Simulation summary

compound & symmetry & case & functional & remark & result & observed \\
\hline
VLaLiO$_4$(100) surface & P4/nmm & 5.7 Å film & DFT (PBE) & - & work function 2.70 eV & - \\
As$_2$Se$_3$ & R-3m & sheet, 3 layers & HSE06+D3(BJ) & - & calculated band gap 0.75 eV & bulk As2Se3 (amorphous): optical gap = 1.73 eV (optical absorption and reflectivity) \\
Li3AsO4 & Pmn21 & Cl substituting for O (site 3 of 3), 1 in 16 & MACE-MPA-0 (machine-learned potential) & - & substitution energy 2.69 eV & - \\
Mo$_2$SeTe$_3$ & P3m1 & arsenic substitutional on selenium (As$_\text{Se}$), 1 in 4 & rev-vdW-DF2 & - & lattice constant a 3.488 Å; lattice constant c 13.56 Å; mean distance from the doped site to its 3 nearest neighbours 2.550 Å; change in volume per atom -0.934 % & - \\
InGaP2 & R3m & - & revTPSS & - & calculated widest gap near the Fermi level 0.947 eV; calculated gap between filled and empty levels 0.947 eV & Ga0.5In0.5P (alloy, F-43m): band gap = 1.9 eV (298 K, direct, random alloy (disordered Ga/In)) \\
LiSi$_2$N$_3$(110) surface & Cmc2$_1$ & 4.6 Å film & PBE+D3 & doubtful: it includes the strain energy of another functional's geometry & surface energy 1.98 J/m² & - \\
VWSeS$_3$ & - & sheet & DFT (PBE) & - & density of states within about 0.4 eV of the Fermi level 0.465 states/eV per atom & - \\
LiAgTa2O6 & R3 & neutral Ta-on-Ag antisite, 40-atom cell & DFT (PBEsol) & doubtful: the moment doesn't fit the electron count, so bands are partly filled on this k-mesh & net spin moment of the cell 0.717 μB; largest spin moment on one atom 0.115 μB & - \\
IrRh2Al3 & Cmmm & - & DFT-LDA & - & lattice constant a 4.192 Å; lattice constant b 12.56 Å; lattice constant c 2.960 Å & - \\
GaZnPtBa(11-20) surface & R3m & 6.6 Å film & DFT-LDA & - & density of states within about 0.2 eV of the Fermi level 0.483 states/eV per atom & - \\
2H-NbLiS$_2$(10-10) surface & - & 11.5 Å film & DFT (PBE) & doubtful: it includes the strain energy of another functional's geometry & surface energy 1.47 J/m² & - \\
β-Y$_2$Si$_2$O$_7$ & - & aluminum substitutional on silicon (Al$_\text{Si}$), 25% Al & AM05 & - & net spin moment of the cell 0.998 μB; largest spin moment on one atom 0.269 μB & - \\